SiO2 (amorphous, 4.1 surface OH per nm²), N atom (in C7H11NZr; bonded to 2 C and Zr; accepting an H bond from O) of the adsorbed product of the step O-H* + O-Zr(C5H5)(NMe2)2* → (O)2Zr(C5H5)(NMe2)* + HNMe2 (earlier: ZrCp(NMe2)3 binds at O-H and loses NMe2 as HNMe2), surface coverage 0.69 nm⁻²
functional: PBEsol ΔSCF on r²SCAN+rVV10 geometries
remark: not checked against measurements; one small patch, and a learned potential made the glass; the surface is metastable, as it has a lower form; the product may have lower forms
core-electron binding-energy shift, N 1s, relative to N bonded to 2 C and Zr in ZrCp(NMe2)3 gas, averaged over 3 such sites: 1.02 eV